{"formula": "ZrV2N", "sg": "Cmmm", "xc": "HSE03", "computed band-gap energy [eV]": 0.0}
{"formula": "half-Heusler YNiBi", "sg": "F-43m", "case": "(001) plane strained biaxially by +1%", "xc": "GW (G₀W₀@PBE)", "computed band-gap energy [eV]": 0.5}
{"formula": "MgCdCoAs2O8", "sg": "P1", "case": "(001) plane strained biaxially by -0.8%", "xc": "r²SCANh", "computed band-gap energy [eV]": 2.5}
{"formula": "C8O4Te2", "sg": "Pnnm", "xc": "DSH", "computed band-gap energy [eV]": 2.7}
{"formula": "NaAuS2", "sg": "Cmcm", "xc": "LDA", "computed band-gap energy [eV]": 0.2}
{"formula": "Hf2CrMn", "sg": "Fm-3m", "case": "-3% uniaxial deformation along [111], cell otherwise fixed", "xc": "HSE06", "computed band-gap energy [eV]": 0.0}
{"formula": "TaHf6", "sg": "I4/mmm", "xc": "r2SCAN", "computed band-gap energy [eV]": 0.0}
{"formula": "C6N6Se3", "sg": "P2_1/m", "xc": "rVV10", "computed band-gap energy [eV]": 0.5}
{"formula": "TlGaF6", "sg": "R-3", "case": "+1.5% biaxial strain in the (0001) plane", "xc": "QSGW", "computed band-gap energy [eV]": 8.3}
{"formula": "K2MgZrSe3S", "sg": "P1", "xc": "M05", "computed band-gap energy [eV]": 2.7}
{"formula": "Hf6NO", "sg": "R-3", "case": "at 1.5 GPa", "xc": "r2SCAN", "computed band-gap energy [eV]": 0.0}
{"formula": "Hf2Sn3S4Se6", "sg": "P3m1", "case": "(0001) plane strained biaxially by -1.5%", "xc": "B3LYP", "computed band-gap energy [eV]": 1.4}
{"formula": "hexagonal C40 titanium disilicide", "case": "(10-10) plane strained biaxially by +2%, remaining dimensions unchanged", "xc": "HISS", "computed band-gap energy [eV]": 0.0, "lab value": "unstrained TiSi2 (ε): band gap 0 eV (metallic, no gap)"}
{"formula": "C6H14Fe2N4O4Te2", "sg": "P-1", "xc": "HISS", "computed band-gap energy [eV]": 2.4}
{"formula": "lithium azide", "sg": "R-3m", "case": "under +2.25% shear between [0001] and [1-100]", "xc": "GW (G₀W₀@r²SCAN)", "computed band-gap energy [eV]": 7.1}
{"formula": "NaNbS2", "sg": "P-6m2", "case": "(0001) plane strained biaxially by -2%", "xc": "HSE06", "computed band-gap energy [eV]": 1.1}
{"formula": "Na5H4F", "sg": "R-3m", "case": "(0001) plane strained biaxially by +1%, remaining dimensions unchanged", "xc": "HSE06", "computed band-gap energy [eV]": 4.7}
{"formula": "ZrV2", "sg": "P6/mmm", "xc": "PBEsol+DMFT", "computed band-gap energy [eV]": 0.0, "lab value": "ZrV2 (Fd-3m): band gap 0 eV (a metal, no gap)"}
{"formula": "Ca2Rh", "sg": "I4/mmm", "xc": "r2SCAN", "computed band-gap energy [eV]": 0.0}
{"formula": "In7NAs6", "sg": "R3m", "case": "(0001) plane strained biaxially by +1.6%", "xc": "HSE06", "computed band-gap energy [eV]": 0.0}
{"formula": "PtTaNbTe6", "sg": "Cm", "case": "+3% biaxial strain in the (001) plane", "xc": "r²SCAN+rVV10", "computed band-gap energy [eV]": 0.0}
{"formula": "ZrIr8", "sg": "I4/mmm", "xc": "SG4", "computed band-gap energy [eV]": 0.0}
{"formula": "ordered In0.5Al0.5S", "sg": "Ima2", "xc": "HSE06", "computed band-gap energy [eV]": 1.6}
{"formula": "NaCuSe", "sg": "P6_3/mmc", "xc": "HSE06", "computed band-gap energy [eV]": 1.2}
{"formula": "V4Cd5O12", "sg": "C2/c", "xc": "r²SCAN+rVV10", "remark": "doubtful: the gap is so narrow that the bands may be crossed or inverted", "computed band-gap energy [eV]": 0.1}
{"formula": "HfNb2Si3Ge3", "sg": "C2", "xc": "SOGGA11", "computed band-gap energy [eV]": 0.0}
{"formula": "Fe3Mn2", "sg": "I4/mmm", "xc": "PBEsol+SOC", "computed band-gap energy [eV]": 0.0}
{"formula": "Cu2SnSe2Te", "sg": "Imm2", "xc": "HSE06", "remark": "doubtful", "computed band-gap energy [eV]": 0.5}
{"formula": "RuCo2NiAl2", "sg": "P3m1", "xc": "HSE03", "computed band-gap energy [eV]": 0.0}
{"formula": "TiSSe4O12", "sg": "P-1", "xc": "LAK", "computed band-gap energy [eV]": 2.0}
{"formula": "RbGaHf2O6", "sg": "P4/mmm", "case": "(110) plane strained biaxially by +1.5%", "xc": "HSE06@PBE", "computed band-gap energy [eV]": 3.2}
{"formula": "LaYGeN2O2", "sg": "P3m1", "xc": "HSE06", "computed band-gap energy [eV]": 2.7}